Simulation summary

compound	space group	method	remark	result
HfTiSi4	Pmma, no. 51	DFT (PBEsol)	without LO-TO splitting	highest zone-center phonon frequency 466 cm-1
SrIrBN	P4/nmm	MACE-MPA-0 (machine-learned potential)	-	bulk modulus 109 GPa